Within r2SCAN ΔSCF on HSE06 geometries, a Si atom (bonded to 3 O at 1.62 to 1.64 Å and 1 Si at 2.31 Å; 1.3 Å into the amorphous SiO2 from the interface) in a stack of (111)Si/SiO$_{2}$ structure (model no. 2) (remark: atoms' shifts narrowly missed their lab check; one small model of the interface; the frozen core made Si's shifts 12% too large in test molecules; includes this model's interface dipole) is found to have a Si 2p core-level shift with respect to the mean binding energy in the silicon interior of 2.88 eV.